Relaxed structures from a DFT study of the reaction N-H* + Y(MeCp)3 → N-Y(MeCp)2* + MeCpH (first ligand exchange) on β-Si3N4(0001) with 6.0 NH2 and 6.0 NH per nm²

They can include metastable forms, forms that only their symmetry keeps from distorting, and reference structures, such as a clean host or a free molecule. Many lattices were held, and may come from another functional. Learned potentials proposed many of the starting structures, and made any amorphous part.

A slab (18 C, 66 H, 69 N, 45 Si and 1 Y atoms), relaxed in r2SCAN+rVV10 with the first 60 atoms held:
199
Lattice="13.1581 0 0 -6.5791 11.3953 0 0 0 27.5" pbc="T T F"
H 10.907 0.976 6
H 6.859 1.361 6
H 1.971 1.461 6
H 4.328 4.775 6
H 0.28 5.159 6
H 8.55 5.26 6
H -2.251 8.573 6
H 6.859 8.958 6
H 1.971 9.058 6
H 4.546 1.866 6.36
H -0.657 2.727 6.36
H 9.268 3.005 6.359
H -2.033 5.664 6.36
H 5.922 6.525 6.36
H 2.69 6.803 6.359
H 4.546 9.463 6.36
H -0.657 10.323 6.36
H -3.89 10.602 6.359
N 8.772 0 7.197
Si 10.487 0.212 7.197
Si 7.731 1.378 7.197
Si 1.52 2.207 7.197
N -0.203 2.392 7.197
N 4.609 2.426 7.197
N 8.752 2.779 7.197
N 2.193 3.798 7.197
Si 3.908 4.011 7.197
Si 1.152 5.177 7.197
Si 8.099 6.006 7.197
N -1.97 6.225 7.197
N 6.376 6.19 7.197
N 2.173 6.577 7.197
N -4.386 7.597 7.197
Si -2.672 7.809 7.197
Si 7.731 8.975 7.197
Si 1.52 9.804 7.197
N -0.203 9.989 7.197
N 4.609 10.023 7.197
N -4.406 10.375 7.197
N 4.386 0 8.649
N 10.985 1.02 8.649
N 1.97 1.372 8.649
N 6.782 1.406 8.649
Si 5.059 1.591 8.649
Si -1.152 2.42 8.649
Si 9.251 3.586 8.649
N -2.193 3.798 8.649
N 4.406 4.818 8.649
N 0.203 5.205 8.649
N 8.549 5.171 8.649
Si -1.52 5.39 8.649
Si 5.427 6.218 8.649
Si 2.672 7.384 8.649
N 4.386 7.597 8.649
N -2.173 8.617 8.649
N 1.97 8.969 8.649
N 6.782 9.003 8.649
Si 5.059 9.188 8.649
Si -1.152 10.017 8.649
Si -3.908 11.183 8.649
Si 10.488 0.204 10.102
Si 7.739 1.39 10.099
Si 1.505 2.207 10.1
N -0.219 2.387 10.092
N 4.616 2.412 10.09
N 8.761 2.791 10.092
N 2.19 3.799 10.127
Si 3.91 3.996 10.098
Si 1.158 5.191 10.098
Si 8.087 6.006 10.101
N -1.965 6.213 10.092
N 6.36 6.191 10.095
N 2.178 6.596 10.1
N -4.383 7.597 10.129
Si -2.663 7.799 10.103
Si 7.738 8.983 10.101
Si 1.508 9.801 10.11
N -0.217 9.982 10.101
N 4.609 10.007 10.1
N -4.397 10.385 10.092
N 2.191 11.392 10.13
N 1.961 1.371 11.546
N 6.797 1.424 11.549
Si 5.077 1.584 11.548
N 0.21 5.221 11.542
Si -3.902 11.197 11.548
N 10.968 1.015 11.551
Si -1.165 2.405 11.551
Si 9.251 3.6 11.552
N -2.19 3.801 11.644
N 4.404 4.802 11.55
N 8.527 5.17 11.553
Si -1.508 5.388 11.553
Si 5.411 6.203 11.551
Si 2.657 7.398 11.57
N -2.162 8.599 11.56
N 1.953 8.979 11.581
N 6.795 9 11.556
Si 5.073 9.178 11.556
Si -1.151 9.999 11.569
N -2.182 11.389 11.648
N 4.38 7.589 11.657
N -0.156 2.398 12.927
N 4.536 2.447 12.916
N 8.764 2.729 12.935
N 6.417 6.206 12.936
N -2.026 6.252 12.937
N 4.575 10.064 12.929
N -4.402 10.328 12.928
Si 10.486 0.237 13.028
Si 7.72 1.378 13.017
Si 1.537 2.196 13.009
Si 3.887 4.019 13.005
Si 1.123 5.135 13.008
Si 8.114 5.996 13.018
N 2.157 6.509 12.957
Si -2.689 7.826 13.019
Si 7.743 8.96 13.008
N -0.153 10.01 12.973
Si 1.543 9.826 13.053
N 8.779 0.016 13.184
N 2.187 3.79 13.165
N 8.765 7.585 13.163
H 4.102 1.813 13.591
H 9.518 2.69 13.62
H -0.47 3.113 13.591
H -2.471 5.616 13.601
H 2.937 6.404 13.61
H -3.646 10.268 13.614
H -0.481 10.728 13.625
H 6.03 6.816 13.651
H 4.927 9.623 13.773
N 10.966 1.1 14.431
N 2.113 1.38 14.417
N 6.662 1.35 14.366
H 5.952 2.071 14.362
N 4.328 4.914 14.421
N 0.067 4.969 14.353
N 8.674 5.177 14.426
H 1.751 7.984 14.388
N -2.286 8.754 14.416
N 6.774 8.995 14.441
H 11.927 1.392 14.532
H -0.647 5.669 14.485
H 3.032 8.946 14.517
H -1.319 9.021 14.544
N 2.011 8.964 14.534
H 1.843 0.418 14.564
H 8.372 4.226 14.586
H 5.316 5.059 14.585
H 6.562 9.906 14.826
H 0.5 4.743 15.238
H 7.052 8.387 15.201
H 10.51 0.908 15.31
H 7.072 1.25 15.285
H 2.073 1.916 15.274
H 3.875 4.582 15.264
H 8.68 5.717 15.281
H -2.694 8.422 15.281
H 4.489 7.559 15.386
H -0.257 7.434 15.53
H 8.684 0.265 15.683
H 4.863 10.126 16.208
H 1.833 5.909 16.296
C 4.461 7.927 16.405
H -0.342 10.82 16.394
C 0.088 7.286 16.543
C 8.355 0.079 16.696
C 4.671 9.264 16.836
C 1.175 6.471 16.947
C 0.491 10.991 17.064
Y 2.078 8.915 17.28
C 4.241 7.135 17.546
H 4.039 6.072 17.551
C -0.455 7.887 17.693
H -1.288 8.579 17.714
C 9.139 0.162 17.86
H 10.169 0.489 17.909
C 4.57 9.276 18.244
C 1.293 6.583 18.349
C 0.508 10.771 18.454
C 4.287 7.964 18.692
C 0.293 7.467 18.82
H 4.709 10.133 18.888
H 2.009 6.068 18.973
C 1.792 11.095 18.957
H -0.323 10.424 19.053
C 4.208 7.533 20.124
H 3.749 6.548 20.226
C 0 7.751 20.258
H -0.497 8.715 20.396
C 2.195 11.095 20.398
H 3.269 10.928 20.521
H 5.207 7.471 20.57
H -0.663 6.987 20.679
H 3.63 8.237 20.731
H 8.542 0.66 20.872
H 0.911 7.753 20.863
H 1.668 10.32 20.962

A slab (12 C, 58 H, 69 N, 45 Si and 1 Y atoms), relaxed in r2SCAN+rVV10 with the first 60 atoms held:
185
Lattice="13.1581 0 0 -6.5791 11.3953 0 0 0 27.5" pbc="T T F"
H 10.907 0.976 6
H 6.859 1.361 6
H 1.971 1.461 6
H 4.328 4.775 6
H 0.28 5.159 6
H 8.55 5.26 6
H -2.251 8.573 6
H 6.859 8.958 6
H 1.971 9.058 6
H 4.546 1.866 6.36
H -0.657 2.727 6.36
H 9.269 3.005 6.359
H -2.033 5.664 6.36
H 5.922 6.525 6.36
H 2.689 6.803 6.359
H 4.546 9.463 6.36
H -0.657 10.323 6.36
H -3.89 10.602 6.359
N 8.772 0 7.197
Si 10.487 0.212 7.197
Si 7.731 1.379 7.197
Si 1.52 2.207 7.197
N -0.203 2.392 7.197
N 4.609 2.426 7.197
N 8.752 2.779 7.197
N 2.193 3.798 7.197
Si 3.908 4.011 7.197
Si 1.152 5.177 7.197
Si 8.099 6.006 7.197
N -1.97 6.225 7.197
N 6.376 6.191 7.197
N 2.173 6.577 7.197
N -4.386 7.597 7.197
Si -2.672 7.809 7.197
Si 7.731 8.975 7.197
Si 1.52 9.804 7.197
N -0.203 9.989 7.197
N 4.609 10.023 7.197
N -4.406 10.375 7.197
N 4.386 0 8.649
N 10.985 1.02 8.649
N 1.97 1.372 8.649
N 6.783 1.406 8.649
Si 5.059 1.591 8.649
Si -1.152 2.42 8.649
Si 9.251 3.586 8.649
N -2.193 3.799 8.649
N 4.406 4.818 8.649
N 0.203 5.205 8.649
N 8.549 5.171 8.649
Si -1.52 5.389 8.649
Si 5.427 6.218 8.649
Si 2.672 7.384 8.649
N 4.386 7.597 8.649
N -2.173 8.617 8.649
N 1.97 8.969 8.649
N 6.782 9.003 8.649
Si 5.059 9.188 8.649
Si -1.152 10.017 8.649
Si -3.908 11.183 8.649
Si 10.492 0.195 10.092
Si 7.741 1.387 10.097
Si 1.506 2.21 10.105
N -0.22 2.389 10.094
N 4.607 2.41 10.093
N 8.756 2.793 10.093
N 2.189 3.798 10.128
Si 3.908 4 10.089
Si 1.152 5.19 10.122
Si 8.088 6.014 10.096
N -1.952 6.212 10.102
N 6.367 6.2 10.084
N 2.177 6.59 10.095
N -4.384 7.603 10.129
Si -2.661 7.795 10.103
Si 7.739 8.993 10.104
Si 1.504 9.803 10.101
N -0.221 9.991 10.095
N 4.619 10.009 10.091
N -4.403 10.401 10.104
N 2.193 11.392 10.124
N 10.983 1.001 11.541
N 6.791 1.403 11.545
Si 5.075 1.583 11.545
Si -1.18 2.412 11.543
N 4.422 4.807 11.519
N 8.539 5.186 11.549
Si 5.42 6.215 11.539
N 1.946 1.388 11.582
Si 9.242 3.611 11.55
N -2.199 3.806 11.65
N 0.229 5.216 11.595
Si -1.486 5.392 11.573
Si 2.661 7.397 11.558
N 4.384 7.598 11.638
N -2.172 8.603 11.556
N 1.944 8.971 11.554
N 6.798 9.031 11.56
Si 5.075 9.181 11.552
Si -1.169 10.006 11.553
Si -3.921 11.207 11.572
N 4.379 0.001 11.654
N -0.182 2.439 12.929
N 4.592 2.476 12.92
N 8.736 2.73 12.927
N 6.444 6.252 12.904
N 2.171 6.542 12.95
N -0.17 10.009 12.938
N 4.55 10.044 12.928
Si 10.452 0.213 12.988
Si 7.717 1.36 13.004
Si 1.508 2.263 13.015
Si 3.92 4.049 12.984
Si 8.13 6.028 13.006
N -2 6.259 12.956
Si -2.669 7.832 13.027
Si 7.724 8.976 13.028
Si 1.523 9.793 13.018
N -4.424 10.363 12.975
Si 1.147 5.178 13.111
N 2.231 3.808 13.155
N -4.375 7.619 13.182
N 2.171 11.386 13.162
H 9.503 2.657 13.597
H -0.516 3.149 13.585
H -2.42 5.628 13.64
H 2.935 6.521 13.627
H 6.097 6.928 13.586
H 4.125 9.412 13.609
H -0.536 10.647 13.642
H 4.567 1.892 13.746
H -3.661 10.295 13.651
N 4.409 5.004 14.311
N 10.866 1.131 14.366
N 6.737 1.336 14.445
H 5.388 5.219 14.429
N 8.68 5.184 14.409
N -2.243 8.75 14.434
N 6.712 8.882 14.425
N 2.082 8.977 14.433
H 11.82 1.413 14.519
H 8.378 4.227 14.529
N 0.354 5.004 14.608
H 1.766 8.028 14.586
H -1.254 8.883 14.601
H 6.02 9.606 14.561
H 1.254 0.666 14.714
N 1.681 1.591 14.656
H 6.326 2.225 14.704
H -0.435 5.633 14.726
H 2.64 1.471 14.974
H 10.368 0.939 15.222
H 7.241 0.965 15.241
H 3.929 4.857 15.178
H 8.624 5.701 15.277
H -2.702 8.417 15.274
H 7.186 8.645 15.286
H 2.048 9.525 15.283
H 10.861 3.475 15.403
H -2.12 6.134 15.889
H 4.127 3.08 15.994
Y 0.894 3.597 16.318
C -1.791 3.424 16.357
H 11.814 1.237 16.645
H 3.399 5.628 16.696
C 3.51 3.378 16.831
C -1.92 5.949 16.947
C -1.284 2.259 16.991
C -1.502 4.533 17.183
C 3.142 4.699 17.189
H -1.159 6.663 17.277
H -2.841 6.181 17.497
C 2.987 2.507 17.819
H 3.125 1.431 17.854
C -0.698 2.647 18.213
C -0.823 4.048 18.327
C 2.391 4.624 18.386
C 2.337 3.275 18.804
H -0.248 1.979 18.931
H 1.998 5.471 18.935
H -0.483 4.656 19.155
H 1.654 1.707 20.109
C 1.846 2.783 20.125
H 0.933 3.289 20.449
H 2.603 2.963 20.896

A slab (12 C, 58 H, 69 N, 45 Si and 1 Y atoms), relaxed in r2SCAN+rVV10 with the first 60 atoms held:
185
Lattice="13.1581 0 0 -6.5791 11.3953 0 0 0 27.5" pbc="T T F"
H 10.907 0.976 6
H 6.859 1.361 6
H 1.971 1.461 6
H 4.328 4.775 6
H 0.28 5.159 6
H 8.55 5.26 6
H -2.251 8.573 6
H 6.859 8.958 6
H 1.971 9.058 6
H 4.546 1.866 6.36
H -0.657 2.727 6.36
H 9.269 3.005 6.359
H -2.033 5.664 6.36
H 5.922 6.525 6.36
H 2.689 6.803 6.359
H 4.546 9.463 6.36
H -0.657 10.323 6.36
H -3.89 10.602 6.359
N 8.772 0 7.197
Si 10.487 0.212 7.197
Si 7.731 1.379 7.197
Si 1.52 2.207 7.197
N -0.203 2.392 7.197
N 4.609 2.426 7.197
N 8.752 2.779 7.197
N 2.193 3.798 7.197
Si 3.908 4.011 7.197
Si 1.152 5.177 7.197
Si 8.099 6.006 7.197
N -1.97 6.225 7.197
N 6.376 6.191 7.197
N 2.173 6.577 7.197
N -4.386 7.597 7.197
Si -2.672 7.809 7.197
Si 7.731 8.975 7.197
Si 1.52 9.804 7.197
N -0.203 9.989 7.197
N 4.609 10.023 7.197
N -4.406 10.375 7.197
N 4.386 0 8.649
N 10.985 1.02 8.649
N 1.97 1.372 8.649
N 6.783 1.406 8.649
Si 5.059 1.591 8.649
Si -1.152 2.42 8.649
Si 9.251 3.586 8.649
N -2.193 3.799 8.649
N 4.406 4.818 8.649
N 0.203 5.205 8.649
N 8.549 5.171 8.649
Si -1.52 5.389 8.649
Si 5.427 6.218 8.649
Si 2.672 7.384 8.649
N 4.386 7.597 8.649
N -2.173 8.617 8.649
N 1.97 8.969 8.649
N 6.782 9.003 8.649
Si 5.059 9.188 8.649
Si -1.152 10.017 8.649
Si -3.908 11.183 8.649
N 8.772 0 10.113
Si 10.491 0.201 10.095
Si 7.739 1.385 10.094
Si 1.508 2.213 10.096
N -0.217 2.403 10.09
N 4.616 2.411 10.096
N 8.759 2.791 10.097
N 2.193 3.802 10.124
Si 3.912 3.996 10.101
Si 1.158 5.191 10.102
Si 8.085 6.006 10.099
N -1.958 6.217 10.1
N 6.359 6.188 10.097
N 2.184 6.589 10.1
N -4.383 7.593 10.119
Si -2.664 7.805 10.101
Si 7.74 8.978 10.094
Si 1.503 9.803 10.097
N -0.222 9.985 10.107
N 4.618 10.01 10.094
N -4.403 10.384 10.092
N 10.999 1.011 11.537
N 1.964 1.382 11.544
N 6.789 1.407 11.547
Si -1.163 2.421 11.548
N 2.001 8.983 11.541
N 6.791 8.991 11.54
Si 5.075 9.172 11.543
Si -3.907 11.199 11.541
Si 5.069 1.575 11.555
Si 9.239 3.601 11.561
N 4.416 4.788 11.558
N 0.216 5.22 11.556
N 8.526 5.171 11.554
Si -1.502 5.4 11.567
Si 5.415 6.195 11.558
Si 2.664 7.397 11.567
N -2.195 8.62 11.557
Si -1.132 10 11.618
N -2.199 3.811 11.66
N 4.387 7.586 11.662
N -2.195 11.39 11.651
N -0.165 2.411 12.928
N 8.727 2.731 12.95
N 6.41 6.185 12.949
N 4.621 10.066 12.929
N -4.445 10.332 12.917
Si 10.501 0.23 12.994
Si 7.743 1.328 12.979
Si 1.526 2.215 12.997
N 4.581 2.432 12.962
Si 3.911 4.014 13.024
Si 1.145 5.15 13.022
Si 8.104 5.995 13.015
N -2.005 6.282 12.961
N 2.147 6.548 12.97
Si -2.719 7.834 12.99
Si 7.704 8.956 13.004
Si 1.495 9.834 12.966
N -0.172 9.962 12.996
N 8.809 -0.001 13.08
N 8.739 7.59 13.131
N 2.209 3.792 13.151
H 4.094 1.798 13.598
H 9.501 2.666 13.615
H -0.468 3.12 13.604
H -2.453 5.646 13.626
H 2.91 6.482 13.646
H 6.048 6.833 13.646
H 4.396 9.434 13.688
H -3.879 10.569 13.722
N 10.898 1.119 14.417
N 2.044 1.379 14.424
N 4.325 4.917 14.435
N 0.122 4.959 14.392
N 8.702 5.201 14.425
N 6.817 1.182 14.466
H 6.007 1.802 14.464
H -0.583 5.665 14.536
N -2.334 8.676 14.503
N 6.759 8.912 14.453
H 1.541 0.529 14.643
H 11.856 1.398 14.574
H 8.419 4.247 14.597
H 5.304 5.091 14.617
N 1.877 9.247 14.576
H 6.212 9.725 14.699
H 1.869 8.252 14.769
H -3.209 8.965 14.931
H 2.69 9.66 15.015
H 0.206 7.484 15.141
H 7.4 1.491 15.242
H 2.067 1.971 15.246
H -1.961 7.995 15.179
H 10.428 0.865 15.274
H 3.835 4.646 15.279
H 0.612 4.825 15.269
H 8.712 5.75 15.274
H 7.22 8.52 15.264
Y -0.547 10.156 15.282
H 4.272 1.59 15.915
C -0.043 7.606 16.191
H -3.692 10.707 16.187
H -1.838 6.262 16.363
C 4.573 0.73 16.5
C -2.731 10.919 16.64
C -1.057 6.847 16.845
H 6.553 2.604 16.909
H 1.74 8.664 17.079
C 0.822 8.101 17.215
C 5.734 0.648 17.307
H 7.748 1.439 17.517
C -2.011 10.075 17.517
C 6.7 1.757 17.586
H -2.268 9.068 17.819
C -0.852 10.774 17.925
C -0.837 6.921 18.223
C 0.319 7.698 18.458
H 6.565 2.141 18.603
H -0.108 10.404 18.615
H -1.458 6.471 18.99
H 1.852 8.559 19.691
C 0.88 8.066 19.794
H 0.223 8.751 20.346
H 1.023 7.188 20.433

A slab (12 C, 58 H, 69 N, 45 Si and 1 Y atoms), relaxed in r2SCAN+rVV10 with the first 60 atoms held:
185
Lattice="13.1581 0 0 -6.5791 11.3953 0 0 0 27.5" pbc="T T F"
H 10.907 0.976 6
H 6.859 1.361 6
H 1.971 1.461 6
H 4.328 4.775 6
H 0.28 5.159 6
H 8.55 5.26 6
H -2.251 8.573 6
H 6.859 8.958 6
H 1.971 9.058 6
H 4.546 1.866 6.36
H -0.657 2.727 6.36
H 9.269 3.005 6.359
H -2.033 5.664 6.36
H 5.922 6.525 6.36
H 2.689 6.803 6.359
H 4.546 9.463 6.36
H -0.657 10.323 6.36
H -3.89 10.602 6.359
N 8.772 0 7.197
Si 10.487 0.212 7.197
Si 7.731 1.379 7.197
Si 1.52 2.207 7.197
N -0.203 2.392 7.197
N 4.609 2.426 7.197
N 8.752 2.779 7.197
N 2.193 3.798 7.197
Si 3.908 4.011 7.197
Si 1.152 5.177 7.197
Si 8.099 6.006 7.197
N -1.97 6.225 7.197
N 6.376 6.191 7.197
N 2.173 6.577 7.197
N -4.386 7.597 7.197
Si -2.672 7.809 7.197
Si 7.731 8.975 7.197
Si 1.52 9.804 7.197
N -0.203 9.989 7.197
N 4.609 10.023 7.197
N -4.406 10.375 7.197
N 4.386 0 8.649
N 10.985 1.02 8.649
N 1.97 1.372 8.649
N 6.783 1.406 8.649
Si 5.059 1.591 8.649
Si -1.152 2.42 8.649
Si 9.251 3.586 8.649
N -2.193 3.799 8.649
N 4.406 4.818 8.649
N 0.203 5.205 8.649
N 8.549 5.171 8.649
Si -1.52 5.389 8.649
Si 5.427 6.218 8.649
Si 2.672 7.384 8.649
N 4.386 7.597 8.649
N -2.173 8.617 8.649
N 1.97 8.969 8.649
N 6.782 9.003 8.649
Si 5.059 9.188 8.649
Si -1.152 10.017 8.649
Si -3.908 11.183 8.649
Si 10.487 0.193 10.094
Si 7.732 1.386 10.1
Si 1.509 2.212 10.105
N -0.218 2.398 10.082
N 4.623 2.415 10.099
N 8.743 2.795 10.095
N 2.197 3.801 10.124
Si 3.917 4 10.103
Si 1.16 5.187 10.1
Si 8.092 6.009 10.103
N -1.957 6.217 10.094
N 6.367 6.188 10.093
N 2.191 6.58 10.087
N -4.371 7.597 10.138
Si -2.649 7.81 10.119
Si 7.747 8.981 10.098
Si 1.493 9.804 10.082
N -0.228 9.994 10.104
N 4.629 10.009 10.098
N -4.401 10.391 10.102
N 2.188 11.394 10.119
N 10.981 1 11.539
Si -1.193 2.415 11.515
Si -1.505 5.373 11.543
Si 2.684 7.392 11.538
N 1.997 8.97 11.502
Si 5.099 9.168 11.544
N 4.371 0.01 11.638
N 1.943 1.396 11.569
N 6.792 1.409 11.566
Si 5.068 1.581 11.56
Si 9.22 3.597 11.56
N 10.935 3.798 11.623
N 4.433 4.787 11.562
N 0.213 5.223 11.553
N 8.524 5.179 11.567
Si 5.433 6.196 11.561
N -2.15 8.608 11.594
N 6.815 8.976 11.554
Si -1.132 10.031 11.621
Si -3.922 11.218 11.558
N 4.402 7.586 11.651
N -0.206 2.451 12.879
N -2.025 6.211 12.939
N 6.439 6.228 12.948
N 2.183 6.517 12.918
Si 1.499 9.816 12.915
N 4.629 10.055 12.927
N -4.434 10.345 12.935
Si 10.517 0.216 13.009
Si 7.745 1.299 13.005
Si 1.469 2.234 13.032
N 4.578 2.438 12.969
N 8.737 2.702 12.95
Si 3.899 4.018 13.024
Si 1.149 5.154 13.02
Si 8.132 6.022 13.029
Si -2.639 7.803 13.038
Si 7.738 8.966 13.025
N -0.152 10.076 12.977
N 2.201 3.795 13.146
N 2.243 11.362 13.146
N -4.353 7.614 13.214
H 4.141 1.811 13.643
H 9.518 2.648 13.607
H -0.605 3.003 13.63
H -2.53 5.583 13.57
H 2.941 6.449 13.601
H 6.071 6.882 13.638
H 4.458 9.433 13.707
H -4.034 10.689 13.803
H 1.588 7.947 14.277
N 10.938 1.1 14.434
N 4.321 4.934 14.427
N 8.71 5.176 14.422
N 1.757 8.947 14.397
N 6.839 1.223 14.532
N 1.641 1.516 14.549
H 6.009 1.814 14.475
H 8.4 4.22 14.537
N 0.239 5.162 14.475
H -0.707 5.504 14.504
N 6.749 8.91 14.45
H -2.265 11.333 14.488
H 11.914 1.291 14.621
H 5.303 5.106 14.595
N -1.942 8.407 14.588
H 1.268 0.601 14.745
H 6.241 9.754 14.68
H -1.342 7.635 14.887
H 2.607 9.062 14.932
H 2.394 1.717 15.198
H 0.438 4.456 15.169
H 10.459 0.801 15.274
H 7.415 1.624 15.273
H 3.852 4.626 15.271
H 8.657 5.692 15.29
H -2.668 8.473 15.299
H 7.246 8.582 15.269
Y -0.279 10.214 15.332
C 4.066 0.023 15.553
H -3.983 9.733 15.815
H 4.845 2.073 16.112
C -3.567 10.672 16.163
C 4.165 1.248 16.295
H 1.277 7.833 16.83
H 2.625 10.179 16.781
C 2.521 0.002 17.244
C 0.926 8.787 17.202
C 1.625 10.015 17.164
C 3.229 1.225 17.33
C -0.326 9.026 17.814
C 0.802 11 17.759
H 7.65 0.64 17.939
H -4.833 11.072 17.93
H -1.078 8.279 18.041
H 3.709 3.124 18.211
C -0.392 10.387 18.197
H 2.001 2.687 18.325
C 3.021 2.287 18.36
H -2.391 10.635 18.961
H 5.199 0.677 19.08
C -1.375 10.984 19.144
H 3.176 1.91 19.377
H -1.1 10.71 20.17

A slab (12 C, 58 H, 69 N, 45 Si and 1 Y atoms), relaxed in r2SCAN+rVV10 with the first 60 atoms held:
185
Lattice="13.1581 0 0 -6.5791 11.3953 0 0 0 27.5" pbc="T T F"
H 10.907 0.976 6
H 6.859 1.361 6
H 1.971 1.461 6
H 4.328 4.775 6
H 0.28 5.159 6
H 8.55 5.26 6
H -2.251 8.573 6
H 6.859 8.958 6
H 1.971 9.058 6
H 4.546 1.866 6.36
H -0.657 2.727 6.36
H 9.268 3.005 6.359
H -2.033 5.664 6.36
H 5.922 6.525 6.36
H 2.69 6.803 6.359
H 4.546 9.463 6.36
H -0.657 10.323 6.36
H -3.89 10.602 6.359
N 8.772 0 7.197
Si 10.487 0.212 7.197
Si 7.731 1.378 7.197
Si 1.52 2.207 7.197
N -0.203 2.392 7.197
N 4.609 2.426 7.197
N 8.752 2.779 7.197
N 2.193 3.798 7.197
Si 3.908 4.011 7.197
Si 1.152 5.177 7.197
Si 8.099 6.006 7.197
N -1.97 6.225 7.197
N 6.376 6.19 7.197
N 2.173 6.577 7.197
N -4.386 7.597 7.197
Si -2.672 7.809 7.197
Si 7.731 8.975 7.197
Si 1.52 9.804 7.197
N -0.203 9.989 7.197
N 4.609 10.023 7.197
N -4.406 10.375 7.197
N 4.386 0 8.649
N 10.985 1.02 8.649
N 1.97 1.372 8.649
N 6.782 1.406 8.649
Si 5.059 1.591 8.649
Si -1.152 2.42 8.649
Si 9.251 3.586 8.649
N -2.193 3.798 8.649
N 4.406 4.818 8.649
N 0.203 5.205 8.649
N 8.549 5.171 8.649
Si -1.52 5.39 8.649
Si 5.427 6.218 8.649
Si 2.672 7.384 8.649
N 4.386 7.597 8.649
N -2.173 8.617 8.649
N 1.97 8.969 8.649
N 6.782 9.003 8.649
Si 5.059 9.188 8.649
Si -1.152 10.017 8.649
Si -3.908 11.183 8.649
Si 10.492 0.196 10.092
Si 7.741 1.387 10.097
Si 1.505 2.21 10.105
N -0.221 2.388 10.095
N 4.607 2.409 10.094
N 8.756 2.794 10.094
N 2.189 3.798 10.128
Si 3.908 4 10.089
Si 1.152 5.19 10.122
Si 8.088 6.014 10.097
N -1.952 6.212 10.102
N 6.366 6.2 10.084
N 2.177 6.59 10.095
N -4.384 7.603 10.13
Si -2.661 7.795 10.104
Si 7.738 8.993 10.104
Si 1.504 9.802 10.101
N -0.221 9.991 10.095
N 4.618 10.009 10.092
N -4.403 10.401 10.105
N 2.194 11.392 10.124
N 10.983 1 11.541
N 6.791 1.404 11.546
Si 5.075 1.583 11.546
Si -1.18 2.411 11.544
N 4.421 4.807 11.52
N 8.538 5.186 11.55
Si 5.419 6.215 11.539
N 1.946 1.388 11.582
Si 9.242 3.611 11.551
N 0.229 5.217 11.595
Si -1.487 5.392 11.572
Si 2.661 7.397 11.559
N 4.383 7.598 11.638
N -2.172 8.602 11.557
N 1.944 8.971 11.555
N 6.798 9.032 11.561
Si 5.075 9.181 11.552
Si -1.169 10.006 11.553
Si -3.921 11.207 11.572
N 4.379 0.001 11.654
N -2.198 3.806 11.651
N -0.182 2.44 12.929
N 4.591 2.474 12.92
N 8.737 2.729 12.927
N 6.443 6.256 12.903
N -0.17 10.009 12.938
N 4.549 10.043 12.928
Si 10.452 0.212 12.988
Si 7.718 1.361 13.005
Si 1.508 2.264 13.015
Si 3.921 4.048 12.985
Si 8.129 6.03 13.006
N -2.002 6.259 12.956
N 2.172 6.542 12.951
Si -2.669 7.832 13.027
Si 7.724 8.978 13.029
Si 1.522 9.794 13.018
N -4.423 10.364 12.976
Si 1.147 5.178 13.111
N 2.231 3.809 13.155
N -4.375 7.62 13.184
N 2.171 11.386 13.163
H 9.506 2.653 13.595
H -0.514 3.153 13.583
H -2.423 5.627 13.637
H 2.937 6.518 13.626
H 6.097 6.933 13.584
H 4.123 9.411 13.608
H -0.537 10.647 13.642
H 4.574 1.892 13.748
H -3.659 10.294 13.65
N 4.415 5 14.312
N 10.867 1.127 14.366
N 6.737 1.339 14.445
H 5.395 5.217 14.42
N 8.673 5.183 14.41
N -2.241 8.749 14.434
N 6.714 8.886 14.428
N 2.081 8.978 14.434
H 11.823 1.409 14.519
H 8.376 4.223 14.521
N 0.349 5.005 14.605
H 1.768 8.028 14.586
H -1.251 8.88 14.599
H 6.021 9.61 14.563
H 1.257 0.663 14.709
N 1.681 1.589 14.655
H 6.331 2.229 14.706
H -0.439 5.634 14.72
H 2.64 1.472 14.973
H 10.37 0.933 15.222
H 7.241 0.964 15.241
H 3.949 4.842 15.184
H 8.603 5.695 15.28
H -2.696 8.412 15.274
H 7.191 8.653 15.289
H 2.048 9.525 15.284
H 10.854 3.468 15.384
H -2.203 6.098 15.855
H 4.11 3.079 16.004
C -1.805 3.423 16.343
Y 0.875 3.595 16.317
H 11.794 1.237 16.656
H 3.368 5.63 16.68
C 3.489 3.383 16.836
C -1.928 5.955 16.902
C -1.306 2.263 16.992
H -1.131 6.666 17.142
C -1.521 4.539 17.161
C 3.116 4.705 17.183
H -2.799 6.229 17.511
C 2.963 2.516 17.826
H 3.103 1.442 17.868
C -0.73 2.661 18.215
C -0.851 4.064 18.314
C 2.358 4.636 18.376
C 2.304 3.29 18.801
H -0.288 1.999 18.943
H 1.959 5.485 18.917
H -0.518 4.679 19.14
H 1.613 1.731 20.113
C 1.804 2.807 20.122
H 0.888 3.314 20.435
H 2.555 2.994 20.896
